[r²SCAN+U] FeSb(P2O7)2 (Pna21): calculated E_g = 3.05 eV
[r²SCAN+U] Cs2LiCoO4 (Fddd): NN Co–O separation = 1.73 Å, NN Li–O separation = 1.90 Å, NN Cs–O separation = 3.11 Å
[r²SCAN+rVV10] C16H9ClF3N3O2 (Pc): mean Bader basin volume V_Bader of C = 9.3 Å³, mean Bader basin volume V_Bader of H = 6.0 Å³, mean Bader basin volume V_Bader of O = 15.0 Å³, mean Bader basin volume V_Bader of N = 14.8 Å³, mean Bader basin volume V_Bader of Cl = 31.0 Å³, mean Bader basin volume V_Bader of F = 15.3 Å³
[r²SCAN+rVV10] CaGeTe₂ (Pm): occupied Te 5p band center relative to the valence band maximum = -2.28 eV